formula  symmetry  case  functional  result
Li2LaAlO4  I-42m  -  r2SCAN meta-GGA  ΔEf -3.0 eV/atom
magnesium gallium hafnium oxide (MgGa₂HfO₆)  R3  uniaxial strain ∥ [112̄0]: +2.4%  r2SCANh+SOC  computed lowest direct bandgap 5.183 eV
LuZn₂In intermetallic  Fm3̄m  -  DFT-LDA  average volume per atom 18 Å³/atom
cesium potassium bromide (Cs₂KBr₃)  P3̄m1  -  r2SCAN meta-GGA  minimum optical phonon frequency ω_min at the Γ point (imaginary modes negative) 39.50 1/cm